DFT results

Calculations on Ar(100) on top of SmSF(001) with r²SCAN+rVV10 yield an interfacial work of separation of 0.120 J m⁻², a closest atomic contact across the interface of 3.66 Å and a dipole potential step across the interface of -0.340 eV. Calculations on Pm-3m YMg(100) on P-62m CaP(10-10) with r²SCAN+rVV10 yield a closest atomic contact across the interface of 2.80 Å and a dipole potential step across the interface of 0.542 eV.